DFT results

1. rhombohedral SnPt6Hf (R-3m, #166), (0001) surface, slab: large: RPBE hydrogen adsorption energy calculated with the RPBE functional -0.33 eV, RPBE E_ad(OH) 0.56 eV, H adsorption energy minus OH adsorption energy (RPBE) -0.88 eV
2. tetragonal SrLi2Br4 (P4122, #91): HSE06 hybrid DFT calculated band-gap energy 5.82 eV